When (111) cleavage through a layer of interstitial He in aluminium (Al) (Fm-3m) (1 He per 4 primitive in-plane unit cells (planar density 3.63 × 10¹⁴ cm⁻²), electrically neutral cell, fracture plane between layers initially 2.30 Å apart) is calculated with RPBE on rescaled r²SCAN geometries (remark: not checked against measurements; the guests by themselves already part the crystal), the change in rigid work of separation per He atom relative to the pure crystal is -2.13 eV, the maximum traction under rigid separation (estimated at the r2SCAN peak-traction opening) is 2.33 GPa and the relative change in peak traction compared with the pure crystal, estimated at the r2SCAN peak opening is -78.5 %.